First-principles data

ordered Na0.5Li0.5NbSe2 (P-3m1, no. 164) by DFT-r2SCAN -> highest phonon frequency 391 cm-1, highest longitudinal phonon frequency at gamma 391 cm-1, mean phonon frequency 193 cm-1, Debye temperature of the mean phonon frequency 370 K, widest phonon gap 0 cm-1, zero point energy 35.9 meV/atom
NiAs-type ScTe (P63/mmc) by r2SCAN+rVV10 -> highest phonon frequency 223 cm-1, mean phonon frequency 146 cm-1, Debye temperature of the mean phonon frequency 280 K, widest phonon gap 8 cm-1, zero point energy 27.1 meV/atom, isochoric specific heat at 298 K 0.276 J/(g K)
VCuF6 (I4/mmm, no. 139) by DFT-r2SCAN (remark: has imaginary modes; may be too low, without LO-TO splitting) -> highest phonon frequency 727 cm-1
ScLaS3 (Pnma, no. 62) by DFT-r2SCAN -> highest phonon frequency 397 cm-1, highest longitudinal phonon frequency at gamma 397 cm-1, mean phonon frequency 199 cm-1, Debye temperature of the mean phonon frequency 382 K, widest phonon gap 0 cm-1, zero point energy 37.1 meV/atom